Simulation summary

Crystal & Space group & Case & Functional & Remark & Result \\
\hline
titanium cobalt boride (TiCo2B4) & Immm & (112) face & r2SCAN & on (112), with the saddle 0.17 eV below the gas & barrier to splitting gaseous H2O in r2SCAN 0.00 eV \\
lanthanum ruthenium boride (LaRu4B4) & P42/n & (110) face & r2SCAN & on (110), with the saddle 0.76 eV below the gas & barrier to splitting gaseous H2O in r2SCAN 0.00 eV \\
hexagonal iron monogermanide & P6/mmm & (0001) face & r2SCAN & on the Fe3Ge side of (0001), next to Fe & barrier to splitting gaseous H2O in r2SCAN 0.71 eV; barrier to splitting adsorbed H2O in r2SCAN 0.88 eV; transition-state energy for splitting H2O in r2SCAN 0.705 eV; energy of H2O's fragments side by side in r2SCAN -0.83 eV \\
In2Ir2O7 & Fd-3m & (111) surface & r2SCAN & on the second side of (111), with the saddle 0.76 eV below the gas & barrier to splitting gaseous H2O in r2SCAN 0.00 eV \\
intermetallic Na3InBi2 & P21/c & (21-1) face & r2SCAN & on (21−1) & barrier to splitting gaseous H2O in r2SCAN 0.00 eV \\
niobium manganese boride (NbMnB3) & Cmcm & (010) face & r2SCAN & on (010), O next to Mn, H to B and Mn & barrier to splitting gaseous H2O in r2SCAN 0.26 eV; barrier to splitting adsorbed H2O in r2SCAN 0.77 eV; transition-state energy for splitting H2O in r2SCAN 0.264 eV \\
intermetallic Pd5Pb2 & P4/mmm & (112) face & r2SCAN & on (112), nearest to Pd & barrier to splitting gaseous H2O in r2SCAN 0.72 eV; barrier to splitting adsorbed H2O in r2SCAN 1.10 eV; transition-state energy for splitting H2O in r2SCAN 0.72 eV; energy of H2O's fragments side by side in r2SCAN 0.19 eV \\
ordered Hf0.5Ti0.5W2 & F-43m & (311) face & r2SCAN & on the second side of (311), with the saddle 0.89 eV below the gas & barrier to splitting gaseous H2O in r2SCAN 0.00 eV \\
vasilite (Pd16S7) & - & (110) face & r2SCAN & on the Pd side of (110), next to Pd & barrier to splitting gaseous H2O in r2SCAN 0.15 eV; barrier to splitting adsorbed H2O in r2SCAN 1.05 eV; transition-state energy for splitting H2O in r2SCAN 0.151 eV; energy of H2O's fragments side by side in r2SCAN -0.64 eV \\
intermetallic Nb3Ni3Ga2 & Cmcm & (001) face & r2SCAN & on (001), with the saddle 0.13 eV below the gas & barrier to splitting gaseous H2O in r2SCAN 0.00 eV \\
intermetallic TiW3 & Immm & (001) face & r2SCAN & on the TiW side of (001), with the saddle 0.56 eV below the gas & barrier to splitting gaseous H2O in r2SCAN 0.00 eV \\
intermetallic Li3Cu13 & Amm2 & (100) face & r2SCAN & on the first side of (100), with the saddle 0.12 eV below the gas & barrier to splitting gaseous H2O in r2SCAN 0.00 eV \\
BeGeSb2 & I-42d & (110) face & r2SCAN & on (110), with the saddle 0.46 eV below the gas & barrier to splitting gaseous H2O in r2SCAN 0.00 eV \\
UZrC2 & R-3m & (10-14) surface & the study of a molecule's splitting in DFT (r2SCAN, on a path from the gas that only a learned potential relaxed) & on (10−14) & barrier to splitting gaseous H2O in r2SCAN 0.00 eV \\
Ag8CdAl2 & C2/m & (51-1) surface & r2SCAN & on (51−1), nearest to Al & barrier to splitting gaseous H2O in r2SCAN 0.39 eV; barrier to splitting adsorbed H2O in r2SCAN 0.74 eV; transition-state energy for splitting H2O in r2SCAN 0.39 eV \\
neodymium iron boride (NdFe12B6) & R-3m & (02-21) face & r2SCAN & on (02−21), with the saddle 0.47 eV below the gas & barrier to splitting gaseous H2O in r2SCAN 0.00 eV \\
intermetallic PdGaSn & F-43m & (111) face & r2SCAN & on the Ga side of (111), O next to Ga, H to Pd & barrier to splitting gaseous H2O in r2SCAN 0.46 eV; barrier to splitting adsorbed H2O in r2SCAN 0.87 eV; transition-state energy for splitting H2O in r2SCAN 0.464 eV \\
intermetallic Y2Cu2Zn & Immm & (011) face & r2SCAN & on (011), with the saddle 0.77 eV below the gas & barrier to splitting gaseous H2O in r2SCAN 0.00 eV \\
intermetallic Gd3Mg3In2Pb & P-62m & (11-21) face & r2SCAN & on the MgPb side of (11−21), with the saddle 0.58 eV below the gas & barrier to splitting gaseous H2O in r2SCAN 0.00 eV \\
Ti2TaC3 & Immm & (130) surface & r2SCAN & on (130), with the saddle 0.14 eV below the gas & barrier to splitting gaseous H2O in r2SCAN 0.00 eV \\
ZnAg2SiTe4 & I-42m & (102) face & r2SCAN & on (102), with the saddle 0.53 eV below the gas & barrier to splitting gaseous H2O in r2SCAN 0.00 eV \\
ordered Hf0.5Zr2.5Si2 & P4/m & (211) face & r2SCAN & on (211), with the saddle 1.17 eV below the gas & barrier to splitting gaseous H2O in r2SCAN 0.00 eV \\
Zr5N2 & C2/c & (112) surface & r2SCAN & on (112), with the saddle 0.99 eV below the gas & barrier to splitting gaseous H2O in r2SCAN 0.00 eV \\
thorium germanide (Th2Ge) & I4/mcm & (110) face & r2SCAN & on the second side of (110), with the saddle 0.56 eV below the gas & barrier to splitting gaseous H2O in r2SCAN 0.00 eV \\